DFT results

[PBEsol+D3(BJ)] AlOF (aluminum oxyfluoride) (Pmmn), nanosheet, 2 layers thick: ionization potential (IP) = 8.00 eV
[SevenNet-l3i5 (machine-learned potential)] Si2GeSn (P-4m2), neutral Ge-on-Si antisite, 32-atom cell, from the pure elements: formation energy = -0.40 eV
[PBEsol] ScCu3In2O6 (C2/m): incompressibility = 137 GPa
[PBE] InBP2 (11-20) (R3m), 7.4 Å thick film: electron affinity χ = 4.40 eV
[PBE] Cs3CoF6 (110) (Fm-3m), 6.8 Å thick film (remark: not the ground state; doubtful: the cells may differ in a second way, such as a distortion that only some of them made, so their differences needn't come from the stated change): average nearest-neighbor distance = 2.234 Å, minimum nearest-neighbour distance = 1.882 Å
[PBEsol] HfZrTi2O8 (C222): formation enthalpy = -3.35 eV per atom
[revPBE] Cs4Br3Cl (Im-3m): electron band mass = 0.32 mₑ
[PBE] CuAl5S8 thiospinel, neutral v_{Al} defect (6-fold site), 28-atom host supercell, chemical potentials taken from the elemental phases: formation energy = 4.92 eV
[PW91] Zn4SnGeSi2N8 (P1): calculated bandgap = 1.74 eV
[PBE] LaBiS3 (P3m1), (11-20) surface, 4.6 Å film: electron affinity χ = 3.93 eV
[WC] Au (gold) (Fm-3m), (111) surface, 7.1 Å thick film: density of states N(E) averaged over approximately E_F ± 0.2 eV = 0.323 states/eV per atom
[PBE+D3(BJ)] InGaSSe (Cm), nanosheet, 2 layers thick: cleavage energy E_cl = 0.31 J/m2
[PBEsol] K2NaCl3 (P-3m1), Se substituting for Cl (next to 6 K), under +1.5% of biaxial strain in the (0001) plane ({111} on the underlying cubic axes), 8.33% Se: net spin magnetic moment per cell = 1 Bohr magnetons, highest spin moment of any atom = 0.352 Bohr magnetons
[PBEsol] SnSiGe2 (R3m), neutral Ge_{Sn} defect (site 2 of 2), periodic cell with 32 atoms: density of states N(E) averaged over approximately E_F ± 0.4 eV = 0.087 states/eV per atom
[B3LYP] In3P2As (11-20) (P3m1), 8.5 Å thick film: electron affinity χ = 3.58 eV
[PBE] NbH (I4/mmm) (remark: doubtful: it includes the strain energy of another functional's geometry): formation enthalpy = -0.11 eV per atom
[LDA+SOC] Ga2TeS (R3m) (remark: doubtful): harmonic average of the effective mass of holes over crystal directions = 0.252 mₑ
[revPBE] BaSb2O6 (barium antimonate) (P-31m): formation enthalpy = -1.78 eV per atom
[PBE] NaLiC2 (Imm2), Be substituting for Li, 1 in 8: ΔE_sub = 2.20 eV
[HSEsol] A-type lutetium oxide (10-11), 8.1 Å thick film: calculated bandgap = 4.82 eV; vs experiment: bulk Lu2O3 (cubic, Ia-3): band gap = 5.8 eV
[r2SCAN] Mg2Mo3O8 (P63mc) (remark: doubtful: it includes the strain energy of another functional's geometry): formation enthalpy = -2.42 eV per atom
[PBEsol] GaS, neutral Ga-on-S antisite in a sheet, 36-atom cell: work function φ = 5.05 eV
[PBEsol] C54 TiSi2 (Fddd), (001) surface, 4.3 Å film: average nearest-neighbor distance = 2.477 Å, separation of the film's two opposite outermost atomic planes = 2.213 Å, minimum nearest-neighbour distance = 2.449 Å
[HSE06] ScGaAlN3 (Imm2): calculated direct band gap = 3.334 eV